| Compound | Symmetry | Functional | Calculated band gap [eV] |
|---|---|---|---|
| Ba3Ni6V2O8(AsO4)4 | P1 | r2SCAN+U | 3.45 |
| AgPS | Pnma | HSE06 | 0.89 |
| monoclinic Gd2WO6 | - | HSE06 | 4.11 |
| orthorhombic Ba2CeZnS5 | No. 36 | HSE06 | 1.87 |